With PBEsol, we obtain for the (100) surface plane of LaPd2Sb2 (space group P4/nmm, tetragonal) (4.6 Å film) a surface energy of 0.80 J/m².
With rev-vdW-DF2, we obtain for ordered Hf0.6Zr0.4S2 (space group C2/m, monoclinic) a formation energy of -1.73 eV per atom.
Calculations on a neutral Ge vacancy (VGe) (next to 2 Ge and 2 Si) in Ge2Si (space group C2/m, monoclinic) (under +0.5% of biaxial strain in the (001) plane ({311} on the underlying cubic axes), 36-atom cell) with PBEsol yield a mean outward shift of the defect site's first shell of neighbours of -0.247 Å and a largest shift of a host atom of 0.462 Å.
Calculations on Sb at the Te position (SbTe) (next to 1 Nb and 2 W) in a sheet of NbTe4W (under +3% of biaxial strain in its plane, 1 in 24) with LDA yield a calculated widest gap near the Fermi level of 0.454 eV and a calculated gap between filled and empty levels of 0.000 eV.
With LDA, we obtain for the (100) surface plane of PdRb2Te2 (space group Immm, orthorhombic) (5.9 Å film) a work function of 3.31 eV.
Calculations on the (11-20) surface plane of AlN3ScY (space group P3m1, trigonal) (9.5 Å film) with LDA yield a surface energy of 2.25 J/m².
With PBEsol, we obtain for GeNiPd2PtSi3 (space group Pm, monoclinic) a density of 9.057 g/cm³, a mean distance to the nearest neighbour of 2.384 Å, a lattice constant a of 5.500 Å, a lattice constant b of 3.495 Å, a lattice constant c of 5.948 Å and a β of the conventional cell of 90.21 °.
Calculations on Ge3Sn5 (space group Cm) with PW91 (remark: doubtful: it includes the strain energy of another functional's geometry) yield a formation energy of 0.12 eV per atom.